At the DFT-r2SCAN level, a Ga atom (bonded to 4 O at 1.79 to 1.87 Å) in amorphous Ga2O3 (defect-free, quenched sample 7) (remark: such values missed their lab check; a learned potential made the glass) shows a ⁷¹Ga quadrupole coupling C_Q (eQV_zz/h) of -19.1 MHz and an electric-field-gradient (EFG) asymmetry η of 0.36. According to LAK on r2SCAN geometries, a Ga atom (bonded to 4 O; 3.85 Å from the defect) at an O vacancy holding one H (charge +1; as H on metal; the missing O was bonded to 3 In and 1 Ga; nearest metals Ga at 1.9 Å, In at 2.3 Å, In at 2.6 Å, In at 2.7 Å and Ga at 3.6 Å) in amorphous In-Ga-O with In:Ga = 1:1 (remark: such values missed their lab check; a learned potential made the glass) has a ⁷¹Ga quadrupole coupling C_Q (eQV_zz/h) of 11.5 MHz. According to DFT-r2SCAN, a Ga atom (bonded to 5 O at 1.87 to 2.11 Å) in amorphous mixed oxide of indium, gallium and zinc in the atomic proportions 3:2:1 (defect-free, quenched sample 7) (remark: such values missed their lab check; a learned potential made the glass) has a ⁷¹Ga quadrupole coupling C_Q (eQV_zz/h) of -10.7 MHz and an electric-field-gradient (EFG) asymmetry η of 0.77. At the HSE06 on r2SCAN geometries level, a Ga atom (bonded to 5 O; 3.26 Å from the defect) at an O vacancy holding one H (charge +1; as H on metal; the missing O was bonded to 1 In and 2 Ga; nearest metals Ga at 1.8 Å, Ga at 1.9 Å, In at 2.1 Å, Ga at 3.0 Å and Ga at 3.3 Å) in amorphous In-Ga-O with In:Ga = 1:2 (remark: such values missed their lab check; a learned potential made the glass) shows a ⁷¹Ga quadrupole coupling C_Q (eQV_zz/h) of 11.8 MHz. At the LAK on r2SCAN geometries level, a Ga atom (bonded to 4 O; to 5 O without the defect; 2.28 Å from the defect) at an O vacancy (charge 0; the missing O was bonded to 3 Ga; nearest metals Ga at 1.5 Å, Ga at 1.6 Å, Ga at 2.3 Å, Ga at 3.4 Å and Ga at 3.4 Å) in amorphous Ga-Zn-O with Ga:Zn = 5:1 (remark: such values missed their lab check; a learned potential made the glass) shows a ⁷¹Ga quadrupole coupling C_Q (eQV_zz/h) of -15.8 MHz. According to DFT-r2SCAN, a Ga atom (bonded to 4 O at 1.80 to 1.84 Å) in amorphous mixed oxide of indium, gallium and zinc in the atomic proportions 1:1:4 (defect-free, quenched sample 5) (remark: such values missed their lab check; a learned potential made the glass) has a ⁷¹Ga quadrupole coupling C_Q (eQV_zz/h) of -12.1 MHz and an electric-field-gradient (EFG) asymmetry η of 0.53. At the HSE06 on r2SCAN geometries level, a Ga atom (bonded to 5 O at 1.86 to 1.98 Å) in amorphous mixed oxide of indium, gallium and zinc in the atomic proportions 1:2:1 (defect-free, quenched sample 8) (remark: such values missed their lab check; a learned potential made the glass) shows a ⁷¹Ga quadrupole coupling C_Q (eQV_zz/h) of 12.0 MHz. According to LAK on r2SCAN geometries, a Ga atom (bonded to 4 O; 2.63 Å from the defect) at an O vacancy (charge 0; the missing O was bonded to 2 Ga and 1 Zn; nearest metals Ga at 1.6 Å, Zn at 1.7 Å, Ga at 2.2 Å, Ga at 2.6 Å and In at 3.3 Å) in amorphous mixed oxide of indium, gallium and zinc in the atomic proportions 1:4:1 (remark: such values missed their lab check; a learned potential made the glass) has a ⁷¹Ga quadrupole coupling C_Q (eQV_zz/h) of -17.6 MHz. According to HSE06 on r2SCAN geometries, a Ga atom (bonded to 6 O; 2.51 Å from the defect) at interstitial H (charge +1; as a hydroxyl; nearest metals Ga at 2.4 Å, Ga at 2.5 Å, In at 2.7 Å, Ga at 2.9 Å and Ga at 3.0 Å) in amorphous In-Ga-Zn oxide (In:Ga:Zn = 2:3:1) (remark: such values missed their lab check; a learned potential made the glass) has a ⁷¹Ga quadrupole coupling C_Q (eQV_zz/h) of -6.3 MHz. According to HSE06 on r2SCAN geometries, a Ga atom (bonded to 4 O at 1.85 to 1.92 Å) in amorphous In-Ga-O with In:Ga = 3:1 (defect-free, quenched sample 7) (remark: such values missed their lab check; a learned potential made the glass) has a ⁷¹Ga quadrupole coupling C_Q (eQV_zz/h) of 14.9 MHz. At the LAK on r2SCAN geometries level, a Ga atom (bonded to 4 O; 3.68 Å from the defect) at an O vacancy (charge +2; the missing O was bonded to 2 Ga and 1 Zn; nearest metals Ga at 3.0 Å, Zn at 3.0 Å, Ga at 3.0 Å, Ga at 3.0 Å and Ga at 3.7 Å) in amorphous Ga-Zn-O with Ga:Zn = 1:1 (remark: such values missed their lab check; a learned potential made the glass; includes a lasting rearrangement of the glass) shows a ⁷¹Ga quadrupole coupling C_Q (eQV_zz/h) of -16.4 MHz. According to LAK on r2SCAN geometries, a Ga atom (bonded to 4 O; 3.95 Å from the defect) at an O vacancy holding two H (charge +2; as one H on metal and a hydroxyl; the missing O was bonded to 1 In and 2 Zn; nearest metals Zn at 1.9 Å, Zn at 2.0 Å, In at 2.1 Å, In at 3.3 Å and Ga at 3.4 Å) in amorphous In-Ga-Zn oxide (In:Ga:Zn = 3:1:2) (remark: such values missed their lab check; a learned potential made the glass) has a ⁷¹Ga quadrupole coupling C_Q (eQV_zz/h) of 14.4 MHz.